Within SCAN+rVV10, monoclinic C7H6N2 (P21, No. 4) (at 1 GPa) is found to have an effective mass of electrons of 2.80 m₀.
Within SCAN+rVV10, tetragonal NbTl2O3F (I4mm, No. 107) (remark: doubtful) is found to have an effective mass of electrons of 0.48 m₀.
tetragonal LuBaTe2Cl (P4/mmm, No. 123) was studied in TASK, where its effective mass of electrons equals 0.29 m₀.
Within PBEsol+D3, AuS2Cl (C2221) (+1% uniaxial strain along [100]) is found to have an effective mass of electrons of 0.44 m₀.